compound	case	functional	remark	effective Hubbard correlation energy U of the defect [eV]
interstitial O in amorphous InGaZnO4 of low density (5.53 g/cm³)	at a site where it rests at charge 0 as a peroxide ion, with O bonded to Zn at 1.89 Å, In at 2.10 Å, and O bonded to Ga at 1.88 Å, Zn at 2.13 Å	HSE06 (relaxed in HSE06)	a learned potential made the glass; not checked against measurements, and a related check on crystals missed; one site in one model; includes a lasting rearrangement of the glass	-0.66